First-principles data

gas-phase negative ion formation via e⁻ + WF3Cl → WF2Cl⁻ + F | B2GP-PLYP-D3(BJ)//ωB97X-D3(BJ) (remark: not checked against measurements; a ground state's spin is unsure) | thermodynamic threshold energy at 0 K: 3.83 eV
the gas-phase ion-pair formation e⁻ + W(OH) → W⁺ + OH⁻ + e⁻ | PBE0-D3(BJ)//ωB97X-D3(BJ) (remark: not checked against measurements; a ground state's spin is unsure) | thermodynamic threshold energy at 0 K: 10.31 eV
the gas-phase dissociative ionization e⁻ + Al(OAc) → Al⁺ + OAc + 2 e⁻ | ωB97M-V//ωB97X-D3(BJ) (remark: not checked against measurements) | thermodynamic threshold energy at 0 K: 11.17 eV
gas-phase ion-pair formation e⁻ + HfCp2Br2 → HfCp2Br⁺ + Br⁻ + e⁻ | ωB97M-V//ωB97X-D3(BJ) (remark: not checked against measurements) | thermodynamic threshold energy at 0 K: 6.57 eV
the gas-phase dissociative ionization e⁻ + SiOCl → SiO⁺ + Cl + 2 e⁻ | ωB97M-V//ωB97X-D3(BJ) (remark: not checked against measurements) | thermodynamic threshold energy at 0 K: 13.26 eV
gas-phase dissociative electron attachment e⁻ + InH3(PMe3) → InH3⁻ + PMe3 | B2GP-PLYP-D3(BJ)//ωB97X-D3(BJ) (remark: not checked against measurements) | thermodynamic threshold energy at 0 K: 0.47 eV
the gas-phase ion-pair formation e⁻ + SiH2(OH) → SiH(OH)⁺ + H⁻ + e⁻ | ωB97M-V//ωB97X-D3(BJ) (remark: not checked against measurements) | thermodynamic threshold energy at 0 K: 10.17 eV
Cl⁺ fragment ion production via e⁻ + AuCl2 → AuCl + Cl⁺ + 2e⁻ in the gas phase | ωB97M-V//ωB97X-D3(BJ) (remark: not checked against measurements) | thermodynamic threshold energy at 0 K: 15.34 eV
gas-phase dissociative ionization e⁻ + Cu(dmap)2 → Cu(dmap) + dmap⁺ (rearranged) + 2 e⁻, dmap: 1-dimethylamino-2-propoxo | B2GP-PLYP-D3(BJ)//ωB97X-D3(BJ) (remark: not checked against measurements) | thermodynamic threshold energy at 0 K: 7.97 eV
the gas-phase dissociative ionization e⁻ + AlMe2(SMe) → AlMe2 + SMe⁺ + 2 e⁻ | B2GP-PLYP-D3(BJ)//ωB97X-D3(BJ) (remark: not checked against measurements) | thermodynamic threshold energy at 0 K: 13.03 eV
gas-phase dissociative ionization e⁻ + Mo(acac) → Mo + acac⁺ (rearranged) + 2 e⁻, acac: acetylacetonato | r2SCAN-D4//ωB97X-D3(BJ) (remark: not checked against measurements; a ground state's spin is unsure) | thermodynamic threshold energy at 0 K: 11.48 eV
the gas-phase dissociative ionization e⁻ + SnMeCl2 → SnMeCl⁺ + Cl + 2 e⁻ | ωB97M-V//ωB97X-D3(BJ) (remark: not checked against measurements) | thermodynamic threshold energy at 0 K: 11.06 eV
electron-impact ion-pair formation from gas-phase BH3(AsH3) giving BH2(AsH3)⁺ and H⁻ | PBE0-D3(BJ)//ωB97X-D3(BJ) (remark: not checked against measurements) | thermodynamic threshold energy at 0 K: 9.97 eV
reaction Sn(OAc)(g) + e⁻ → Sn⁺(g) + OAc(g) + 2e⁻ | B2GP-PLYP-D3(BJ)//ωB97X-D3(BJ) (remark: not checked against measurements) | thermodynamic threshold energy at 0 K: 11.12 eV
gas-phase DI channel e⁻ + MoSCl4 → 2e⁻ + MoSCl3⁺ + Cl | ωB97M-V//ωB97X-D3(BJ) (remark: not checked against measurements) | thermodynamic threshold energy at 0 K: 10.35 eV
the gas-phase dissociative ionization e⁻ + SnCl3Br → SnCl3⁺ + Br + 2 e⁻ | ωB97M-V//ωB97X-D3(BJ) (remark: not checked against measurements) | thermodynamic threshold energy at 0 K: 11.62 eV
gas-phase dissociative electron attachment e⁻ + AsMe2(NHMe) → AsMe2⁻ + NHMe | ωB97M-V//ωB97X-D3(BJ) (remark: not checked against measurements) | thermodynamic threshold energy at 0 K: 2.01 eV
gas-phase negative ion formation via e⁻ + SiFI3 → SiI3⁻ + F | CCSD(T)//ωB97X-D3(BJ) (remark: not checked against measurements) | thermodynamic threshold energy at 0 K: 2.91 eV
electron-impact dissociative attachment of CuCl(OH) gas forming Cu(OH) and Cl⁻ | B2GP-PLYP-D3(BJ)//ωB97X-D3(BJ) (remark: not checked against measurements; the double hybrid and the other functionals disagree) | thermodynamic threshold energy at 0 K: -1.16 eV
the gas-phase dissociative ionization e⁻ + ZrCp(NH2)2 → ZrCp(NH2) + NH2⁺ + 2 e⁻ | ωB97M-V//ωB97X-D3(BJ) (remark: not checked against measurements) | thermodynamic threshold energy at 0 K: 15.50 eV
reaction CF3CH2CHF2(g) + e⁻ → CF3CH2⁻(g) + CHF2(g), parent molecule: 1,1,1,3,3-pentafluoropropane | CCSD(T)//ωB97X-D3(BJ) (remark: not checked against measurements) | thermodynamic threshold energy at 0 K: 2.65 eV
SiH3SiH⁺ + SiH3 + 2e⁻ channel in electron ionization of gas-phase SiH(SiH3)2 | B2GP-PLYP-D3(BJ)//ωB97X-D3(BJ) (remark: not checked against measurements) | thermodynamic threshold energy at 0 K: 10.74 eV
electron-impact ion-pair formation from gas-phase CHCl giving CH⁺ and Cl⁻ | CCSD(T)//ωB97X-D3(BJ) (remark: not checked against measurements; a ground state's spin is unsure; spin-contaminated) | thermodynamic threshold energy at 0 K: 11.01 eV
electron-impact dissociative attachment of CoI(CO)3 gas forming Co(CO)3 and I⁻ | r2SCAN-D4//ωB97X-D3(BJ) (remark: not checked against measurements; a ground state's spin is unsure) | thermodynamic threshold energy at 0 K: -0.72 eV